{"formula": "2H-MoSe2", "sg": "P63/mmc", "case": "Si on Se's site", "xc": "HSE06", "distance between Si and its nearest neighbor Mo in the 0 charge state [Å]": 2.36, "off-center displacement of Si (charge state 0) [Å]": 0.39}